Calculated properties

| Formula | Symmetry | Case | Functional | Electronic DOS in a window of about ±0.4 eV centered on the Fermi energy [states/eV per atom] |
|---|---|---|---|---|
| ZrS (zirconium monosulfide) | P4/nmm | Zr-site Mg, 1 in 16 | HISS | 0.386 |